{"compound": "CsNa2Be6(BO3)5", "space_group": "C2", "system": "holes", "method": "HSE06 + spin-orbit coupling", "remark": "The holes are so heavy that they may hop rather than move in bands, which the calculation assumes", "Seebeck coefficient at 900 K (doping 1e+18 per cm³) [μV/K]": 846, "Seebeck coefficient at 900 K (doping 1e+19 per cm³) [μV/K]": 648, "Seebeck coefficient at 900 K (doping 1e+20 per cm³) [μV/K]": 450, "Seebeck coefficient at 900 K (doping 1e+21 per cm³) [μV/K]": 252}
{"compound": "Cd4BeS5", "space_group": "I-4", "method": "r²SCAN", "remark": "signs depend on the cell's orientation", "piezoelectric stress coefficient (e14) [C/m²]": 0.22, "piezoelectric stress coefficient (e15) [C/m²]": 0.15, "piezoelectric stress coefficient (e31) [C/m²]": 0.17, "piezoelectric stress coefficient (e36) [C/m²]": 0.21}
{"compound": "Ba2Mn3Sb2O2", "space_group": "I4/mmm", "method": "r²SCAN", "nearest neighbours (Mn–O) [Å]": 2.17, "nearest neighbours (Mn–Sb) [Å]": 2.73, "nearest neighbours (Ba–O) [Å]": 2.77}
{"compound": "Cs4CaMg3F12", "space_group": "R-3m", "method": "r²SCAN", "rms displacement at 298 K (F, c) [Å]": 0.114, "rms displacement at 298 K (F, perpendicular to c) [Å]": 0.118}
{"compound": "2H epsilon-GaSe", "method": "r²SCAN+rVV10", "vibrational free energy (50 K) [meV/atom]": 30, "vibrational free energy (100 K) [meV/atom]": 25, "vibrational free energy (200 K) [meV/atom]": 5, "vibrational free energy (298 K) [meV/atom]": -26, "vibrational free energy (600 K) [meV/atom]": -165, "vibrational free energy (1000 K) [meV/atom]": -409}
{"compound": "CaAg2MgF6", "space_group": "P21/c", "method": "r²SCAN", "rms displacement along one axis at 0 K (Ag) [Å]": 0.049, "rms displacement along one axis at 0 K (Ca) [Å]": 0.048, "rms displacement along one axis at 0 K (Mg) [Å]": 0.051, "rms displacement along one axis at 0 K (F) [Å]": 0.070}
{"compound": "Ag2SiTe2Se", "space_group": "Cmc21", "method": "r²SCAN and r²SCAN+rVV10", "remark": "signs depend on the cell's orientation", "electrons' part of the Pockels coefficient (r51) [pm/V]": 5.27, "electrons' part of the Pockels coefficient (r13) [pm/V]": 5.64, "electrons' part of the Pockels coefficient (r23) [pm/V]": 4.54, "electrons' part of the Pockels coefficient (r42) [pm/V]": 3.86, "electrons' part of the Pockels coefficient (r33) [pm/V]": -3.46}
{"compound": "FeP4", "space_group": "C2221", "method": "r²SCAN", "mean on site force constant (Fe) [N/m]": 322, "mean on site force constant (P) [N/m]": 239}